Rb<sub>2</sub>K<sub>2</sub>OBr<sub>2</sub> (100) (space group I4/mmm), 10.3 Å film | DFT (r2SCAN) | valence band maximum below the vacuum level 2.60 eV
Ti<sub>2</sub>Sn (10-10) (space group P6<sub>3</sub>/mmc), 16.3 Å film | DFT (r2SCAN) | density of states within about 0.2 eV of the Fermi energy 0.820 states/eV per atom
SrZrO<sub>3</sub> (space group C2/m), neutral Zr self-interstitial, 40-atom cell | DFT (r2SCAN) (remark: doubtful: the moment doesn't fit the electron count, so bands are partly filled on this k-mesh) | M<sub>tot</sub> per cell 1.19 μ_B | maximum spin magnetic moment on a single atom 0.496 μ_B
SrCuBi (11-20) (space group R3m), 9.1 Å film | r2SCAN+SOC | valence band maximum below the vacuum level 3.30 eV